•N≡Al2Ga dangling bond with an added H, near the interface of Si3N4 on polar-face Al0.25Ga0.75N, 1.0 Å deep in Al0.25Ga0.75N, interface 2, N-face (000-1) Al0.25Ga0.75N/Si3N4 / HISS (remark: one site in one model; a lower structure may be missing; not checked against measurements) / binding energy of H relative to a free H atom (positive if bound), charge state 0 before and after binding: 4.86 eV / binding energy (BE) relative to gas-phase atomic H (E_F − E_VBM = 0 in Al0.25Ga0.75N, positive means bound): 4.86 eV / binding energy relative to an isolated H atom with the Fermi level at midgap of Al0.25Ga0.75N (positive = bound): 4.46 eV / energy released on binding a free H atom with the Fermi level at the bottom of the Al0.25Ga0.75N conduction band: 2.16 eV